Calculated properties

MgSn2S2Se (Immm) / SCAN0 / theoretical minimum direct band gap 1.953 eV
KVOBr3Cl (P1), +1.5% biaxial strain in the (001) plane / GGA-PBEsol / theoretical minimum direct band gap 0.852 eV
ordered Ga0.125Al0.875N (P3m1) / LDA / theoretical minimum direct band gap 3.692 eV
LiBiF6 (lithium bismuth fluoride) (P312) / HSE06 / theoretical minimum direct band gap 5.365 eV